Formula & Symmetry & Method & Result & experiment \\
\hline
AlB2-type tantalum diboride & - & DFT-r2SCAN & ρ 12.30 g/cm3; energy of cohesion 7.42 eV per atom; density of states at the Fermi level 0.32 per eV per atom & density = 12.6 g/cm³ (AlB2 type, X-ray density), cohesive energy = 502.9 kcal/mol, or 7.269 eV per atom (derived from formation enthalpy at 298 K) \\
TiP2 & Pnma & r2SCAN+rVV10 & ρ 4.31 g/cm3; decomposition energy (negative if stable) -30 meV atom⁻¹; energy of cohesion 4.92 eV per atom; density of states at the Fermi level 0.20 per eV per atom & TiP2 (phase not stated): density = 4.272 g/cm³ (X-ray) \\
GeClF$_3$ & Cmc2$_1$ & r2SCAN+rVV10 & ρ 2.99 g/cm3; decomposition energy (negative if stable) 39 meV atom⁻¹; energy of cohesion 3.76 eV per atom & - \\
Y2IrGa3 & Cm & r2SCAN+rVV10 & ρ 8.23 g/cm3; decomposition energy (negative if stable) 41 meV atom⁻¹; energy of cohesion 5.06 eV per atom; density of states at the Fermi level 0.56 per eV per atom & - \\
SnHg$_2$Se$_4$ & I$\bar{4}$ & r2SCAN+rVV10 & ρ 7.05 g/cm3; decomposition energy (negative if stable) 12 meV atom⁻¹; energy of cohesion 2.57 eV per atom & density = 7.03 g/cm³ (thiogallate (defect chalcopyrite)) \\
W$_2$Si & I4/mcm & DFT-r2SCAN & ρ 15.20 g/cm3; decomposition energy (negative if stable) 21 meV atom⁻¹; energy of cohesion 7.00 eV per atom; density of states at the Fermi level 0.54 per eV per atom & - \\
PtMg$_2$Si$_2$ & C2/m & DFT-r2SCAN & ρ 5.82 g/cm3; decomposition energy (negative if stable) 9 meV atom⁻¹; energy of cohesion 4.21 eV per atom; density of states at the Fermi level 0.25 per eV per atom & - \\
RuY$_3$O$_7$ & C222$_1$ & DFT-r2SCAN & ρ 5.61 g/cm3; decomposition energy (negative if stable) -9 meV atom⁻¹; energy of cohesion 6.55 eV per atom & - \\